Simulation summary

* Ca$_2$BiO$_4$ [Fd$\bar{3}$m], neutral vacancy on the oxygen sublattice, 56-atom cell, from the pure elements: HSE06 (remark: doubtful: it includes the strain energy of another functional's geometry) formation energy 0.44 eV
* IrPdGe$_2$ [Pmn2$_1$]: SevenNet-l3i5 (machine-learned potential) (remark: without LO-TO splitting) highest phonon wavenumber at q = 0 (without LO–TO splitting) 220 cm-1
* Cd$_7$Se$_5$Te$_2$ [I$\bar{4}$m2]: vdW-DF2 theoretical gap between the highest occupied and lowest unoccupied levels 0.170 eV
* D022 TaPd$_3$ [I4/mmm], beryllium on the palladium site (site 2 of 2), 1 in 27: vdW-DF3-opt1 N(E) within ~0.4 eV of E$_F$ 0.428 states/eV per atom
* BaSc2As2 [I4/mmm], (100) surface, 6.6 Å film: PET-OMat-S (machine-learned potential) E$_{surf}$ 0.85 J m-2
* Ba2AuN [R-3m], (11-20) surface plane, 10.0 Å film: HSE06 theoretical energy band gap 1.00 eV
* RuFe2Ga [F-43m]: MGGAC N(E) within ~0.4 eV of E$_F$ 0.725 states/eV per atom, DOS spin polarization near E$_F$ -54.48 %, largest local spin magnetic moment μ$_{spin}$ 2.917 Bohr magnetons
* Ba2PN3 [P-1], (001) surface, 12.5 Å film: HSE06 mean nearest-neighbour (NN) spacing 1.980 Å, slab thickness between the outermost nuclei 11.03 Å, minimum distance between any two atoms 1.593 Å
* Ca$_2$PdZn$_7$ [C222], strontium on the calcium site, 1 in 6: r2SCAN lattice constant a 5.817 Å, lattice parameter b 5.895 Å, c-axis length 10.88 Å, average distance from the dopant site to its 16 nearest neighbors 3.337 Å, change in cell volume per atom 1.407 %
* orthorhombic lanthanum gallate [Pnma], titanium on the lanthanum site, 1 in 8: PBEsol substitution energy 4.00 eV
* 8H-silicon carbide, lead on the silicon site (site 2 of 4), 3.12% Pb: DD-PBE0 theoretical widest band gap in the vicinity of the Fermi level 2.407 eV, theoretical gap between the highest occupied and lowest unoccupied levels 2.407 eV; vs measured: undoped SiC (8H, P63mc): band gap 2.86 eV (indirect, exciton gap)
* Nb10Ge7 [P-31m], (11-20) surface, 7.8 Å film: r2SCAN+rVV10 N(E) within ~0.2 eV of E$_F$ 0.550 states/eV per atom